defect stannite HgIn2Te4: theory against experiment

Static dielectric constant: calculated: revPBE+D3 16.8; DFT (PBEsol) 16.9; RPBE 16.6; HSE06+D3 13.2; r2SCANh 13.4; PBE+D3 17; DFT (PBE) 16.8; r2SCAN+rVV10 14.4; PBE0 13; DFT-LDA 17.1; B3LYP 14.5; r2SCAN+D3 14.3; revPBE 16.6; DFT (r2SCAN) 14.4 | experiment: 9.64 (defect stannite, single crystal, along c, 300 K, infrared reflectivity); 11.06 (defect stannite, single crystal, in the basal plane, 300 K, infrared reflectivity)
C33: calculated: PBE+D3 39.2 GPa; r2SCAN+rVV10 40.7 GPa; PBE0 35.8 GPa; optB88-vdW 35.9 GPa; r2SCANh 38.2 GPa; DFT (PBEsol) 38.3 GPa; MS2 34.3 GPa; WC 46.97 GPa; rVV10 37.1 GPa; DFT (r2SCAN) 36.56 GPa; hybrid DFT (HSE06) 34.8 GPa; DFT-LDA 44.4 GPa; BEEF-vdW 29.1 GPa; DFT (PBE) 30.1 GPa | experiment: 44.7 GPa (defect stannite, single crystal, ultrasonic pulse superposition)
Lattice constant a: calculated: RPBE 6.438 Å; BLYP 6.505 Å; DFT-LDA 6.107 Å; vdW-DF2 6.514 Å; r2SCAN+D3 6.221 Å; r2SCAN+D4 6.234 Å; vdW-DF3-opt2 6.232 Å; PBE0 6.255 Å; r2SCANh 6.252 Å; hybrid DFT (HSE06) 6.253 Å; DFT (PBEsol) 6.179 Å; SCAN 6.233 Å; DFT (r2SCAN) 6.266 Å; HSE06+D3 6.116 Å | experiment: 6.186 Å (defect stannite); 6.17 Å (defect stannite, 298 K)
C66: calculated: HSEsol 27.2 GPa; RPBE 18.8 GPa; DFT (r2SCAN) 24.7 GPa; r2SCAN+D4 25.7 GPa; DFT (PBEsol) 24.7 GPa; vdW-DF2 18.4 GPa; rVV10 22.5 GPa; rev-vdW-DF2 23.4 GPa; revTPSS 23.3 GPa; hybrid DFT (HSE06) 24.7 GPa; DFT (PBE) 21.4 GPa; BEEF-vdW 21.1 GPa; DFT-LDA 27 GPa; PBE0 25.3 GPa | experiment: 24.1 GPa (defect stannite, single crystal, 77 K or room temperature, ultrasonic pulse superposition)
Bulk modulus: calculated: DFT (r2SCAN) 26.7 GPa; r2SCAN+D3 29.4 GPa; DFT-LDA 32.6 GPa; vdW-DF2 21.3 GPa; PBEsol, Reuss's bound at 300 K, on the crystal relaxed again in that 26.4 GPa; PBE0 25.5 GPa; revPBE+D3 31.5 GPa; DFT (PBE) 21.7 GPa; WC 32.77 GPa; B3LYP 21.2 GPa; DFT (PBEsol) 28.03 GPa; AM05 22.8 GPa; HSE06+D3 34.1 GPa; hybrid DFT (HSE06) 24.7 GPa | experiment: 29.9 GPa (defect stannite, single crystal, 77 K, ultrasonic)
C13: calculated: PBE0 17.2 GPa; DFT (r2SCAN) 18.9 GPa; optB86b-vdW 21 GPa; vdW-DF2 15.6 GPa; LAK 18.7 GPa; DFT-LDA 24.2 GPa; DFT (PBEsol) 20.21 GPa; HSE06+D3 25 GPa; vdW-DF-cx 22 GPa; DFT (PBE) 14.8 GPa; MS2 17.1 GPa; revTPSS 17.2 GPa; vdW-DF3-opt2 20.9 GPa; hybrid DFT (HSE06) 16.5 GPa | experiment: 21.8 GPa (defect stannite, single crystal, 77 K or room temperature, ultrasonic pulse superposition)